Computed values

1. TiN (space group Fm-3m), free-standing 1.06 nm thick (100) film, 5 atomic layers, with 5.6 N atoms/nm² adsorbed in an ordered layer on the top face: RPBE on rescaled r2SCAN geometries (remark: not checked against measurements) adsorption energy per N atom relative to ½ N<sub>2</sub> (negative = bound, no ZPE) 1.49 eV